DFT results

Within DD-PBE0 on HSE06 geometries, a defect pair of an yttrium-on-aluminum substitution and a zirconium-on-aluminum substitution in corundum (Al2O3) (charge 0, spin 1/2, about C3 symmetry, nucleus: Al with 6 O at 1.82 to 1.99 Å, 2.91 Å from the atom with the most spin, mean of 3 alike) is found to have a ²⁷Al CQ of 3.68 MHz and a spin-up minus spin-down electron count in the atom's Voronoi cell of 0.002 electrons.